First-principles data

VMgICl3 in C2/m, #12 / r²SCAN+U / magnetic moment 0.00 μB/atom
LiBO2 in P4_12_12, #92 / HSE06 / magnetic moment 0.00 μB/atom